First-principles data

Zn$_2$AsN$_3$ in Cmc2$_1$, #36 | PET-OMAD-S (machine-learned potential) | K$_0$: 159 GPa
Pb$_2$HgSnSe$_4$ in P2/m, #10 | MACE-MPA-0 (machine-learned potential) (remark: without LO-TO splitting) | maximum zone-center phonon frequency (no LO-TO splitting): 136 cm-1
BaSrAg$_2$P$_2$ in P$\bar{3}$m1, #164, -3.6% isotropic strain within the (0001) plane | N12 | minimum optical phonon frequency ω$_{min}$ at the Γ point (imaginary modes negative): 83.65 cm-1
InGa$_3$P$_4$ in R3m, #160, at the lattice parameters of InGa$_3$As$_4$ | hybrid DFT (HSE06) | calculated minimum direct band gap: 1.184 eV